(100) Pd4 Te1 surface (space group Fdd2, no. 43), t_film = 9.6 Å | mBEEF | work function φ 4.84 eV
Ca1 Cu4 Rh1 (space group F-43m, no. 216), neutral Va_Cu defect, vs. pure elements, 24 atoms/cell | r²SCAN+D3(BJ)-ATM | ΔE_f 1.06 eV
Ba1 Mg1 O8 S2 (space group R-3, no. 148) | DFT (r2SCAN) | effective mass of electrons 0.50 mₑ
Ni1 Pd3 Pt4 (space group C2/m, no. 12) | DFT (r2SCAN) | lattice parameter a 8.741 Å | b 3.871 Å | c-axis length 7.772 Å
Cu4 Ge1 Hg2 Pb1 S6 Se2 (space group Cm, no. 8) | DFT (r2SCAN) | crystal density 6.105 g cm⁻³ | mean distance to the closest neighbouring atom 2.346 Å | lattice parameter a 10.99 Å | b 7.974 Å | c-axis length 7.976 Å | ∠(a, c) of the conventional cell 90.33 deg
AgHg2InSe4 (space group I-42m), neutral H interstitial, 32-atom cell, from the pure elements | vdW-DF3-opt2 (remark: doubtful: it includes the strain energy of another functional's geometry) | ΔE_f 1.12 eV
Al2SeSTe (space group Cc) | mBJ (remark: doubtful) | m_h* (harmonic average over directions) 2.012 mₑ
Si13 Sn1 (space group I-4m2, no. 119), neutral Va_Si defect (site 3 of 7), 28-atom cell, Sn-rich growth conditions | optB88-vdW (remark: doubtful: it includes the strain energy of another functional's geometry) | ΔE_f 2.68 eV
lautite (CuAsS) (space group Pnma, no. 62), (110) slab, t_film = 5.3 Å | DFT (r2SCAN) (remark: doubtful: it includes the strain energy of another functional's geometry) | γ_surf 0.53 J/m2
Ag1 Co4 Ti3 (space group C2/m, no. 12) | DFT-PBEsol | V/N 12.6 Å^3/atom
(001) Bi1 In1 O3 surface (space group Pnma, no. 62), t_film = 8.4 Å | hybrid DFT (HSE06) | calculated minimum vertical band gap 3.609 eV
As4 Co3 La2 Rh1 (space group C222, no. 21), Pt_Co defect (5-fold site), 1 in every 9 substituted | DFT-PBEsol | DOS within ~0.4 eV of E_F 0.610 states/eV per atom | spin polarization ratio near the Fermi energy 3.99 % | total spin moment m_s of the cell 2.572 μB | maximum local spin moment 0.806 μB
Hf1 Mo2 N4 Nb1 (space group P3m1, no. 156) | DFT (r2SCAN) | lattice parameter a 2.969 Å | c-axis length 11.07 Å
Mo3 S8 Zr1 (space group P-6m2, no. 187), In_Mo defect (site 2 of 2), 1 in every 9 substituted | HISS | DOS within ~0.4 eV of E_F 0.143 states/eV per atom
plattnerite (PbO2), (100) slab, t_film = 12.5 Å | rVV10 | IP 7.73 eV
Ga2 Se5 (space group C2/m, no. 12), atomically thin sheet, layer count 2 | r²SCAN+D3(BJ) | energy of cleavage 0.30 J/m2